- single-layer NbOBr₂ with the NbOI₂-type structure, under +1% biaxial strain, relaxed from a polar initial structure: r²SCAN+rVV10 (remark: this method missed its lab check) polar displacement of the metals along the metal-oxygen chain axis 0.147 Å
- NbOI₂-structured NbOI₂ in the monolayer limit, relaxed from a polar initial structure: DFT-PBEsol (remark: the same calculation in r2SCAN+rVV10 missed its lab check) polar displacement of the metals along the metal-oxygen chain axis 0.038 Å